- Al$_6$Co$_2$CuRh$_2$Ru in Pmm2, #25: BLYP (remark: doubtful: it includes the strain energy of another functional's geometry) ΔH$_f$ -0.68 eV/atom
- Hf$_3$Pd$_5$ in P4/mmm, #123: DFT (PBEsol) ΔH$_f$ -0.81 eV/atom
- Cu$_2$MnPt$_2$ in R$\bar{3}$m, #166: r2SCAN meta-GGA (remark: not the ground state) ΔH$_f$ -0.05 eV/atom
- AuZnInSe3 in Cm: MACE-MPA-0+D3(BJ) (machine-learned potential) ΔH$_f$ -0.39 eV/atom
- Cu$_4$PtRh$_3$ in P2/m, #10: r2SCAN-L (remark: doubtful: it includes the strain energy of another functional's geometry) ΔH$_f$ 0.01 eV/atom
- CsCl-type InLa in Pm-3m: r2SCAN meta-GGA ΔH$_f$ -0.65 eV/atom
- TiCoNi2Ge2 in P4mm: HSE06 hybrid DFT ΔH$_f$ -0.39 eV/atom
- As$_3$MoPRe in Cm, #8: r2SCAN meta-GGA ΔH$_f$ -0.18 eV/atom
- Co$_8$Ge in I4/mmm, #139: AM05 (remark: doubtful: it includes the strain energy of another functional's geometry) ΔH$_f$ -0.02 eV/atom
- InNi$_2$Pd in I$\bar{4}$m2, #119: r2SCAN meta-GGA ΔH$_f$ -0.15 eV/atom
- PbU in Pm$\bar{3}$m, #221: rVV10 ΔH$_f$ 0.25 eV/atom [measured: PbU (phase not stated): formation enthalpy = -37.6 kJ/mol, or -0.195 eV/atom (298 K)]
- Ga$_2$STe in P3m1, #156, P3m1 order with 33% unlike pairs: PBEsol+D3(BJ) (remark: doubtful: it includes the strain energy of another functional's geometry) ΔH$_f$ -0.43 eV/atom
- Hg$_3$La$_2$Pt$_3$ in Amm2, #38: r2SCAN meta-GGA ΔH$_f$ -0.72 eV/atom
- Bi$_2$CoO$_6$ in P$\bar{3}$1m, #162: HSE06 hybrid DFT (remark: doubtful: it includes the strain energy of another functional's geometry) ΔH$_f$ -0.82 eV/atom
- CsF$_6$GaHg in P312, #149: SCAN (remark: doubtful: it includes the strain energy of another functional's geometry) ΔH$_f$ -2.49 eV/atom
- Cr$_5$Cu in P4/mmm, #123: DFT (PBEsol) ΔH$_f$ 0.20 eV/atom